hydroxylated rutile-phase SnO2(110) with 4.7 on-top OH and 4.7 bridging OH per square nanometre, surface O atom (bonded to Sn, and to Sn of the adsorbate; accepting an H bond from O; level with the adsorbate-free surface's top heavy atom) beside the adsorbed product of the step (O)2Sn(NMe2)2* + H2O → (O)2Sn(NMe2)(OH)* + HNMe2 (earlier: Sn(NMe2)4 binds at O-H and loses NMe2 as HNMe2, then the grafted group loses NMe2 as HNMe2 to another O-H), coverage 0.78 × 10¹⁴ cm⁻² by r2SCAN+rVV10 (remark: one NMe2 had taken a further hydrogen beforehand, which the equation doesn't show; the product may have lower forms) -> bond length d(O-Sn) 1.99 angstrom, O–Sn bond length to the adsorbate 1.94 angstrom, H···A distance as acceptor A in O–H···A 2.22 angstrom